DFT results

formula & system & method & remark & change from the bulk in the spacing between cation layers 2 and 3 (counted from the polarization's positive face) [%] & change from the bulk in the spacing between cation layers 3 and 4 (counted from the polarization's positive face) [%] & change from the bulk in the spacing between cation layers 4 and 5 (counted from the polarization's positive face) [%] & change from the bulk in the spacing between cation layers 5 and 6 (counted from the polarization's positive face) [%] & change from the bulk in the spacing between cation layers 6 and 7 (counted from the polarization's positive face) [%] \\
\hline
Pca2_1 ZrO$_2$ (101) slab in vacuum (8 cation layers) & polar axis: c, biaxial strain: +1.5%, adsorbates: none & r2SCAN+rVV10 & this method missed its lab check; it may have no barrier to the lower form; only metastable & 12.5 & -4.6 & -2.9 & 4.1 & -1.9 \\